Simulation summary

Within PBEsol, ordered CdSe0.8Te0.2 in I-4, tetragonal is found to have an average electron effective mass of 0.05 m₀.

A sheet of CuAsF5 in C2/c (1 layer) was studied in rVV10 (remark: not the ground state; doubtful), where its average electron effective mass equals 2.47 m₀.

Li2AgAsSe4 in I-42m, tetragonal was studied in PBEsol, where its average electron effective mass equals 0.31 m₀.

A 2D sheet of Sn3O4 in P21/c, monoclinic (layer number N = 1) was studied in rev-vdW-DF2, where its average electron effective mass equals 0.72 m₀.

Within HISS, BaAu2SnS4 in I222, orthorhombic is found to have an average electron effective mass of 0.38 m₀.

Within r²SCAN+D3(BJ), Mg2Al2Se3Te2 in P-3m1 is found to have an average electron effective mass of 0.32 m₀.

CaTl2PbBr6 in R3, rhombohedral was studied in r2SCAN, where its average electron effective mass equals 1.07 m₀.

Within MGGAC, Ba3SrPd4Te4 in C2 (remark: doubtful) is found to have an average electron effective mass of 1.16 m₀.

Within LAK, Li4OBrCl in Cmcm, orthorhombic is found to have an average electron effective mass of 0.56 m₀.

A sheet of Th2S2SeH2 in R-3m (3 layers) was studied in r²SCAN+rVV10, where its average electron effective mass equals 0.65 m₀.

Within r2SCAN, Ag2HgSeI2 in Cmc21, orthorhombic is found to have an average electron effective mass of 0.26 m₀.

A 2D sheet of InGaS3 in Cmc21, orthorhombic (2L) was studied in LAK, where its average electron effective mass equals 0.35 m₀.

PdTl2Cl6 in Fm-3m, cubic was studied in rSCAN, where its average electron effective mass equals 0.74 m₀.

Within r²SCAN+rVV10, Y2BiSbO8 in Cmmm, orthorhombic is found to have an average electron effective mass of 0.32 m₀.

Within LDA, SrGe2I6 in C2/m, monoclinic is found to have an average electron effective mass of 0.47 m₀.

Within HSE06, a 2D sheet of GeAs2Te4 in R-3m, rhombohedral (layer number N = 1) is found to have an average electron effective mass of 0.06 m₀.

Within mTASK, Rb2Na2Cd2TeSe3 in Pm is found to have an average electron effective mass of 0.39 m₀.

Within SCAN+rVV10, ordered Mg0.5Hg0.5S in Cm, monoclinic is found to have an average electron effective mass of 0.19 m₀.

A 2D sheet of MnS2O6F2 in P-3, trigonal (layer number N = 1) was studied in rVV10 (remark: doubtful), where its average electron effective mass equals 7.40 m₀.

Pb6S5Te in C2/m was studied in PBEsol (remark: doubtful: the gap is so narrow that the bands may be inverted), where its average electron effective mass equals 0.12 m₀.

Sr3SiCl2 in Immm, orthorhombic was studied in HISS (remark: doubtful), where its average electron effective mass equals 0.40 m₀.

Within PBEsol, La4N2O3 in C2/m is found to have an average electron effective mass of 1.08 m₀.

Within r²SCAN+D3(BJ), a 2D sheet of ordered GaSe0.5S0.5 in R3m, rhombohedral (2L) is found to have an average electron effective mass of 0.43 m₀.

ordered Sc2Te2.5Se0.5 in C2, monoclinic was studied in OFR2 (remark: doubtful), where its average electron effective mass equals 0.90 m₀.

Within MS1, WMoS2Se2 in P2/m, monoclinic (remark: doubtful) is found to have an average electron effective mass of 0.68 m₀.

RbKMgH4 in I4mm, tetragonal was studied in PBEsol, where its average electron effective mass equals 0.44 m₀.

Within r2SCAN, FrTl2Cl3 in I4/mmm, tetragonal is found to have an average electron effective mass of 0.56 m₀.

Within HISS+SOC, Al2BPAs2 in P3m1, trigonal is found to have an average electron effective mass of 0.21 m₀.

Within HSE06, Tl2PtCl4Br2 in I4/mmm, tetragonal is found to have an average electron effective mass of 0.60 m₀.

BaNb2O6 in C2/m, monoclinic was studied in r2SCAN, where its average electron effective mass equals 1.10 m₀.

Within rev-vdW-DF2, ZrHf2S6 in P-31m, trigonal is found to have an average electron effective mass of 0.58 m₀.

Within MS0, MgPb6S7 in C2/m, monoclinic is found to have an average electron effective mass of 0.23 m₀.